With r2SCAN+rVV10, we obtain for Ba-substituted Pbca Hf$_{0.5}$Zr$_{0.5}$O$_{2}$ (antipolar orthorhombic), Ba/(all cations) = 3.12%, compensating O vacancy site fraction = 1.56% (ε$_{xx}$ = ε$_{yy}$ = +1% referred to the polar phase's (001) plane, this phase's own lowest-energy orientation, one SQS realization, Zr$_{16}$Hf$_{15}$BaO$_{63}$) (remark: not checked against measurements) an energy relative to the polar orthorhombic Pca2_1 film of -22.1 meV per formula unit.

Calculations on tetragonal P42/nmc ZrO$_{2}$ with Er substituting 6.25% of the cation sites and charge-compensating vacancies on 1.56% of the O sites (ε$_{xx}$ = ε$_{yy}$ = 0% referred to the polar phase's (111) plane, this phase's own lowest-energy orientation, one SQS realization, Zr$_{30}$Er$_{2}$O$_{63}$) with HSE06 on r2SCAN+rVV10 geometries (remark: the same calculation in r2SCAN+rVV10 missed its lab check) yield an energy relative to the polar orthorhombic Pca2_1 film of 7.0 meV per formula unit.

With HSE06 on r2SCAN+rVV10 geometries, we obtain for tetragonal P42/nmc HfO$_{2}$ with Sc substituting 6.25% of the cation sites and charge-compensating vacancies on 1.56% of the O sites (ε$_{xx}$ = ε$_{yy}$ = -1% referred to the polar phase's (001) plane, this phase's own lowest-energy orientation, one SQS realization, Hf$_{30}$Sc$_{2}$O$_{63}$) (remark: the same calculation in r2SCAN+rVV10 missed its lab check) an energy relative to the polar orthorhombic Pca2_1 film of 54.4 meV per formula unit.

Calculations on polar o-ZrO$_{2}$ co-doped on the cation sublattice with La (6.25%) and Nb (6.25%) (ε$_{xx}$ = ε$_{yy}$ = +2% referred to the polar phase's (001) plane, this phase's own lowest-energy orientation, one SQS realization, Zr$_{28}$La$_{2}$Nb$_{2}$O$_{64}$) with DFT-r2SCAN (remark: not checked against measurements) yield an energy relative to the polar orthorhombic Pca2_1 film of -9.7 meV per formula unit.